Simulation summary

With r2SCAN+rVV10, we obtain for the reaction Ru(tmm)(CO)3 → Ru(tmm)(CO)2* + CO* (Ru(tmm)(CO)3 = tricarbonyl(trimethylenemethane)ruthenium) at a full inhibitor layer of diethyl disulfide (bound by Et2S2 → 2 C2H5S*; 2.5 per nm²), less one molecule per cell, on pristine Ru(0001) (1.57 nm² cell) (remark: not checked against measurements; the inhibitors move aside, over an unknown barrier) a ΔE_r for forming the adsorbed products from the non-interacting reactants of -3.60 eV.

Calculations on acetone adsorbed on non-crystalline HfO2 with 6.7 surface OH groups per square nanometer (1.19 nm² cell) with ωB97M-V//r2SCAN+rVV10 (remark: not checked against measurements; one patch of a glass that a learned potential made) yield a molecular adsorption energy, E(surface + molecule) − E(surface) − E(molecule) of -1.11 eV.

Calculations on the reaction MoCl5 → MoCl4* + Cl* at a full inhibitor layer of butanethiol (bound by BuSH → C4H9S* + ½ H2; 5.9 per nm²) on pristine Cu(100) (1.01 nm² cell) with optB88-vdW//r2SCAN+rVV10 (remark: not checked against measurements; a product has no bond to the surface, and might desorb) yield a ΔE_r for forming the adsorbed products from the non-interacting reactants of -0.68 eV.

With transition-state theory on rev-vdW-DF2//r2SCAN+rVV10, we obtain for H2O adsorbed on a full inhibitor layer of trimethoxy(propyl)silane (bound by Si(nPr)(OMe)3 + H* → SiC5H13O2* + CH4O; 1.8 per nm²) on H/O/TiN(111) with a full O layer on the next-layer N sites and an H:O ratio of 1:3, H sitting on O (1.62 nm² cell) (remark: r2SCAN+rVV10 missed its lab check on layers' densities and losses) an Arrhenius E_des for intact molecular desorption at 250 °C of 0.53 eV, a log10 of the molecular desorption rate constant in s⁻¹ at 150 °C of 9.0, a log10 of the molecular desorption rate constant in s⁻¹ at 250 °C of 10.3, a log10 of the molecular desorption rate constant in s⁻¹ at 350 °C of 11.1 and a log10 of the molecular desorption rate constant in s⁻¹ at 450 °C of 11.6.

With ωB97M-V//r2SCAN+rVV10, we obtain for the reaction O-[C3H9Si]* + TiBr4 → O-TiBr3* + [C3H9Si]Br at a full inhibitor layer of (dimethylamino)trimethylsilane (bound by SiMe3(NMe2) + H* → SiC3H9* + C2H7N; 2.8 per nm²) on non-crystalline SiO2 with 4.1 surface OH groups per square nanometer (1.45 nm² cell) (remark: not checked against measurements; one patch of a glass that a learned potential made; the slab has a lower form) a ΔE_TS (vs. separated reactants) of 1.29 eV, a barrier height measured from the adsorbed state of 1.85 eV, a ΔE_r for forming the adsorbed products from the non-interacting reactants of -0.32 eV and a reaction energy from the separated reactants to the separated products of -0.29 eV.

Calculations on the reaction MoCl5 → MoCl4* + Cl* at a full inhibitor layer of octylphosphonic acid (bound by OctPO3H2 → PC8H18O3* + ½ H2; 5.4 per nm²) on pristine W(110) (1.48 nm² cell, gas at 10 Pa) with transition-state theory on r2SCAN+rVV10 (remark: not checked against measurements; an inhibitor lifts off the surface, over an unknown barrier; each molecule is taken to wait as the bound ion; from a constrained structure, not a true saddle; includes a rearrangement of the surface; the adsorbed precursor is ionized, so this holds only at about one per cell; the inhibitors move aside, over an unknown barrier; the top may be a constrained point on the way into the layer; with estimated vibrations) yield a log10 of the net rate per site in s⁻¹ at 250 °C, ignoring competing reactions of -9.7, a log10 of the net rate per site in s⁻¹ at 400 °C, ignoring competing reactions of -6.1 and a log10 of the net rate per site in s⁻¹ at 550 °C, ignoring competing reactions of -5.2.

With optB88-vdW//r2SCAN+rVV10, we obtain for the reaction O-[C3H9Si]* + Hf(NMe2)4 → O-Hf(NMe2)3* + [C3H9Si]NMe2 (Hf(NMe2)4 = tetrakis(dimethylamido)hafnium) at a full inhibitor layer of (dimethylamino)trimethylsilane (bound by SiMe3(NMe2) + H* → SiC3H9* + C2H7N; 3.4 per nm²), less one molecule per cell, on Si(100)-(2×1), with one OH and one H on each dimer, and every OH on the same side of the row (1.18 nm² cell) (remark: not checked against measurements) a ΔE_r for forming the adsorbed products from the non-interacting reactants of 0.06 eV.